TaCr₂ [#227], relaxed using the r2SCAN functional by r2SCAN + Boltzmann transport with a constant mean free path (remark: not checked against measurements) -> transverse orbital magnetoresistance Δρ/ρ at Bλ = 100 T nm (averaged over three axes) 0.36 %, transverse orbital magnetoresistance Δρ/ρ at Bλ = 1000 T nm (averaged over three axes) 15 %, longitudinal orbital magnetoresistance Δρ/ρ at Bℓ = 100 T nm, averaged over three axes 0.17 %, longitudinal orbital magnetoresistance Δρ/ρ at Bℓ = 1000 T nm, averaged over three axes 7.8 %
YCd3 [Fm-3m], r2SCAN structure by HSE06 + Boltzmann transport with a constant mean free path (remark: not checked against measurements) -> transverse orbital magnetoresistance Δρ/ρ at Bλ = 100 T nm (averaged over three axes) 0.33 %, transverse orbital magnetoresistance Δρ/ρ at Bλ = 1000 T nm (averaged over three axes) 12 %, longitudinal orbital magnetoresistance Δρ/ρ at Bℓ = 100 T nm, averaged over three axes 0.37 %, longitudinal orbital magnetoresistance Δρ/ρ at Bℓ = 1000 T nm, averaged over three axes 12 %
alpha-NbPd₃, relaxed using the r2SCAN functional by LAK + Boltzmann transport with a constant mean free path (remark: not checked against measurements) -> transverse orbital magnetoresistance Δρ/ρ at Bλ = 100 T nm (averaged over three axes) 0.39 %, transverse orbital magnetoresistance Δρ/ρ at Bλ = 1000 T nm (averaged over three axes) 23 %, longitudinal orbital magnetoresistance Δρ/ρ at Bℓ = 100 T nm, averaged over three axes 0.19 %, longitudinal orbital magnetoresistance Δρ/ρ at Bℓ = 1000 T nm, averaged over three axes 12 %
CoSb2 [Pnnm], r2SCAN structure, axes c < a < b by r2SCAN with spin–orbit coupling + Boltzmann transport with a constant mean free path (remark: not checked against measurements) -> transverse orbital magnetoresistance Δρ/ρ at Bλ = 100 T nm (averaged over three axes) 1.3 %, transverse orbital magnetoresistance Δρ/ρ at Bλ = 1000 T nm (averaged over three axes) 39 %, longitudinal orbital magnetoresistance Δρ/ρ at Bℓ = 100 T nm, averaged over three axes 0.19 %, longitudinal orbital magnetoresistance Δρ/ρ at Bℓ = 1000 T nm, averaged over three axes 8.8 %
YIrGe2 [Immm], r2SCAN structure, axes a < b < c by r2SCAN with spin–orbit coupling + Boltzmann transport with a constant mean free path (remark: not checked against measurements) -> transverse orbital magnetoresistance Δρ/ρ at Bλ = 100 T nm (averaged over three axes) 1.7 %, transverse orbital magnetoresistance Δρ/ρ at Bλ = 1000 T nm (averaged over three axes) 44 %, longitudinal orbital magnetoresistance Δρ/ρ at Bℓ = 100 T nm, averaged over three axes 0.61 %, longitudinal orbital magnetoresistance Δρ/ρ at Bℓ = 1000 T nm, averaged over three axes 17 %
Ca2SnGe2 [P4/mbm], r2SCAN structure by LAK + Boltzmann transport with a constant mean free path (remark: not checked against measurements) -> transverse orbital magnetoresistance Δρ/ρ at Bλ = 100 T nm (averaged over three axes) 2.0 %, transverse orbital magnetoresistance Δρ/ρ at Bλ = 1000 T nm (averaged over three axes) 47 %, longitudinal orbital magnetoresistance Δρ/ρ at Bℓ = 100 T nm, averaged over three axes 0.66 %, longitudinal orbital magnetoresistance Δρ/ρ at Bℓ = 1000 T nm, averaged over three axes 14 %
TaRh₂ [#62], r2SCAN-relaxed structure, b < a < c by HSE06 + Boltzmann transport with a constant mean free path (remark: not checked against measurements) -> transverse orbital magnetoresistance Δρ/ρ at Bλ = 100 T nm (averaged over three axes) 3.1 %, transverse orbital magnetoresistance Δρ/ρ at Bλ = 1000 T nm (averaged over three axes) 93 %, longitudinal orbital magnetoresistance Δρ/ρ at Bℓ = 100 T nm, averaged over three axes 1.1 %, longitudinal orbital magnetoresistance Δρ/ρ at Bℓ = 1000 T nm, averaged over three axes 19 %
Co₂Al₉ [#14], r2SCAN-optimized geometry with lattice parameters a < b < c by r2SCAN + Boltzmann transport with a constant mean free path (remark: not checked against measurements) -> transverse orbital magnetoresistance Δρ/ρ at Bλ = 100 T nm (averaged over three axes) 3.2 %, transverse orbital magnetoresistance Δρ/ρ at Bλ = 1000 T nm (averaged over three axes) 67 %, longitudinal orbital magnetoresistance Δρ/ρ at Bℓ = 100 T nm, averaged over three axes 1.7 %, longitudinal orbital magnetoresistance Δρ/ρ at Bℓ = 1000 T nm, averaged over three axes 31 %
YPt₂Si [#62], structure relaxed with r2SCAN, axes chosen so that a > b > c by HSE06 + Boltzmann transport with a constant mean free path (remark: not checked against measurements) -> transverse orbital magnetoresistance Δρ/ρ at Bλ = 100 T nm (averaged over three axes) 1.7 %, transverse orbital magnetoresistance Δρ/ρ at Bλ = 1000 T nm (averaged over three axes) 51 %, longitudinal orbital magnetoresistance Δρ/ρ at Bℓ = 100 T nm, averaged over three axes 1.1 %, longitudinal orbital magnetoresistance Δρ/ρ at Bℓ = 1000 T nm, averaged over three axes 25 %
ZrCo₆Ge₆ [#191], relaxed using the r2SCAN functional by r2SCAN + Boltzmann transport with a constant mean free path (remark: not checked against measurements) -> transverse orbital magnetoresistance Δρ/ρ at Bλ = 100 T nm (averaged over three axes) 1.8 %, transverse orbital magnetoresistance Δρ/ρ at Bλ = 1000 T nm (averaged over three axes) 42 %, longitudinal orbital magnetoresistance Δρ/ρ at Bℓ = 100 T nm, averaged over three axes 0.61 %, longitudinal orbital magnetoresistance Δρ/ρ at Bℓ = 1000 T nm, averaged over three axes 14 %
B2 YRh, relaxed using the r2SCAN functional by HSE06 + Boltzmann transport with a constant mean free path (remark: not checked against measurements) -> transverse orbital magnetoresistance Δρ/ρ at Bλ = 100 T nm (averaged over three axes) 3.4 %, transverse orbital magnetoresistance Δρ/ρ at Bλ = 1000 T nm (averaged over three axes) 64 %, longitudinal orbital magnetoresistance Δρ/ρ at Bℓ = 100 T nm, averaged over three axes 0.31 %, longitudinal orbital magnetoresistance Δρ/ρ at Bℓ = 1000 T nm, averaged over three axes 4.0 %
hcp Zr, relaxed using the r2SCAN functional by PBEsol + Boltzmann transport with a constant mean free path (remark: not checked against measurements) -> transverse orbital magnetoresistance Δρ/ρ at Bλ = 100 T nm (averaged over three axes) 1.0 %, transverse orbital magnetoresistance Δρ/ρ at Bλ = 1000 T nm (averaged over three axes) 31 %, longitudinal orbital magnetoresistance Δρ/ρ at Bℓ = 100 T nm, averaged over three axes 0.41 %, longitudinal orbital magnetoresistance Δρ/ρ at Bℓ = 1000 T nm, averaged over three axes 9.4 %
ScSn₂ [#141], relaxed using the r2SCAN functional by HSE06 + Boltzmann transport with a constant mean free path (remark: not checked against measurements) -> transverse orbital magnetoresistance Δρ/ρ at Bλ = 100 T nm (averaged over three axes) 4.3 %, transverse orbital magnetoresistance Δρ/ρ at Bλ = 1000 T nm (averaged over three axes) 93 %, longitudinal orbital magnetoresistance Δρ/ρ at Bℓ = 100 T nm, averaged over three axes 1.8 %, longitudinal orbital magnetoresistance Δρ/ρ at Bℓ = 1000 T nm, averaged over three axes 25 %
BaCuBi [#194], relaxed using the r2SCAN functional by r2SCAN with spin–orbit coupling + Boltzmann transport with a constant mean free path (remark: not checked against measurements; without dispersion, so weakly bound layers or chains may lie too far apart; its Fermi surface is small, so slight doping could change this greatly; it has a gap, or nearly one, in some functional, so may be no metal) -> transverse orbital magnetoresistance Δρ/ρ at Bλ = 100 T nm (averaged over three axes) 2.8 %, transverse orbital magnetoresistance Δρ/ρ at Bλ = 1000 T nm (averaged over three axes) 180 %, longitudinal orbital magnetoresistance Δρ/ρ at Bℓ = 100 T nm, averaged over three axes 0.10 %, longitudinal orbital magnetoresistance Δρ/ρ at Bℓ = 1000 T nm, averaged over three axes 1.7 %
CaSi₂ [#141], relaxed using the r2SCAN functional by r2SCAN + Boltzmann transport with a constant mean free path (remark: not checked against measurements) -> transverse orbital magnetoresistance Δρ/ρ at Bλ = 100 T nm (averaged over three axes) 2.3 %, transverse orbital magnetoresistance Δρ/ρ at Bλ = 1000 T nm (averaged over three axes) 47 %, longitudinal orbital magnetoresistance Δρ/ρ at Bℓ = 100 T nm, averaged over three axes 0.89 %, longitudinal orbital magnetoresistance Δρ/ρ at Bℓ = 1000 T nm, averaged over three axes 17 %
YRh3Si2 [P6/mmm], r2SCAN structure by LAK + Boltzmann transport with a constant mean free path (remark: not checked against measurements) -> transverse orbital magnetoresistance Δρ/ρ at Bλ = 100 T nm (averaged over three axes) 1.8 %, transverse orbital magnetoresistance Δρ/ρ at Bλ = 1000 T nm (averaged over three axes) 31 %, longitudinal orbital magnetoresistance Δρ/ρ at Bℓ = 100 T nm, averaged over three axes 0.68 %, longitudinal orbital magnetoresistance Δρ/ρ at Bℓ = 1000 T nm, averaged over three axes 12 %
BaPdAs2 [Cmcm], r2SCAN structure, axes c < a < b by HSE06 + Boltzmann transport with a constant mean free path (remark: not checked against measurements) -> transverse orbital magnetoresistance Δρ/ρ at Bλ = 100 T nm (averaged over three axes) 2.7 %, transverse orbital magnetoresistance Δρ/ρ at Bλ = 1000 T nm (averaged over three axes) 58 %, longitudinal orbital magnetoresistance Δρ/ρ at Bℓ = 100 T nm, averaged over three axes 1.4 %, longitudinal orbital magnetoresistance Δρ/ρ at Bℓ = 1000 T nm, averaged over three axes 24 %
ScRhGe [#62], r2SCAN-relaxed structure, b < a < c by LAK + Boltzmann transport with a constant mean free path (remark: not checked against measurements) -> transverse orbital magnetoresistance Δρ/ρ at Bλ = 100 T nm (averaged over three axes) 0.75 %, transverse orbital magnetoresistance Δρ/ρ at Bλ = 1000 T nm (averaged over three axes) 27 %, longitudinal orbital magnetoresistance Δρ/ρ at Bℓ = 100 T nm, averaged over three axes 0.33 %, longitudinal orbital magnetoresistance Δρ/ρ at Bℓ = 1000 T nm, averaged over three axes 9.8 %
ε-AuSn₂, r2SCAN-optimized geometry with lattice parameters a < b < c by PBEsol + Boltzmann transport with a constant mean free path (remark: not checked against measurements) -> transverse orbital magnetoresistance Δρ/ρ at Bλ = 100 T nm (averaged over three axes) 7.1 %, transverse orbital magnetoresistance Δρ/ρ at Bλ = 1000 T nm (averaged over three axes) 130 %, longitudinal orbital magnetoresistance Δρ/ρ at Bℓ = 100 T nm, averaged over three axes 3.2 %, longitudinal orbital magnetoresistance Δρ/ρ at Bℓ = 1000 T nm, averaged over three axes 35 %
YIr₃ [#166], relaxed using the r2SCAN functional by r2SCAN with spin–orbit coupling + Boltzmann transport with a constant mean free path (remark: not checked against measurements) -> transverse orbital magnetoresistance Δρ/ρ at Bλ = 100 T nm (averaged over three axes) 2.6 %, transverse orbital magnetoresistance Δρ/ρ at Bλ = 1000 T nm (averaged over three axes) 70 %, longitudinal orbital magnetoresistance Δρ/ρ at Bℓ = 100 T nm, averaged over three axes 1.1 %, longitudinal orbital magnetoresistance Δρ/ρ at Bℓ = 1000 T nm, averaged over three axes 19 %
BaMgGe [#129], relaxed using the r2SCAN functional by HSE06 + Boltzmann transport with a constant mean free path (remark: not checked against measurements; its Fermi surface is small, so slight doping could change this greatly) -> transverse orbital magnetoresistance Δρ/ρ at Bλ = 100 T nm (averaged over three axes) 3.3 %, transverse orbital magnetoresistance Δρ/ρ at Bλ = 1000 T nm (averaged over three axes) 100 %, longitudinal orbital magnetoresistance Δρ/ρ at Bℓ = 100 T nm, averaged over three axes 0.80 %, longitudinal orbital magnetoresistance Δρ/ρ at Bℓ = 1000 T nm, averaged over three axes 5.4 %
Li₂CuSn [#216], relaxed using the r2SCAN functional by HSE06 + Boltzmann transport with a constant mean free path (remark: not checked against measurements) -> transverse orbital magnetoresistance Δρ/ρ at Bλ = 100 T nm (averaged over three axes) 0.56 %, transverse orbital magnetoresistance Δρ/ρ at Bλ = 1000 T nm (averaged over three axes) 20 %, longitudinal orbital magnetoresistance Δρ/ρ at Bℓ = 100 T nm, averaged over three axes 0.46 %, longitudinal orbital magnetoresistance Δρ/ρ at Bℓ = 1000 T nm, averaged over three axes 16 %
LiPtIn₂ [#225], relaxed using the r2SCAN functional by r2SCAN with spin–orbit coupling + Boltzmann transport with a constant mean free path (remark: not checked against measurements) -> transverse orbital magnetoresistance Δρ/ρ at Bλ = 100 T nm (averaged over three axes) 0.56 %, transverse orbital magnetoresistance Δρ/ρ at Bλ = 1000 T nm (averaged over three axes) 22 %, longitudinal orbital magnetoresistance Δρ/ρ at Bℓ = 100 T nm, averaged over three axes 0.51 %, longitudinal orbital magnetoresistance Δρ/ρ at Bℓ = 1000 T nm, averaged over three axes 18 %
La₃InC [#221], relaxed using the r2SCAN functional by r2SCAN + Boltzmann transport with a constant mean free path (remark: not checked against measurements) -> transverse orbital magnetoresistance Δρ/ρ at Bλ = 100 T nm (averaged over three axes) 5.7 %, transverse orbital magnetoresistance Δρ/ρ at Bλ = 1000 T nm (averaged over three axes) 110 %, longitudinal orbital magnetoresistance Δρ/ρ at Bℓ = 100 T nm, averaged over three axes 2.9 %, longitudinal orbital magnetoresistance Δρ/ρ at Bℓ = 1000 T nm, averaged over three axes 23 %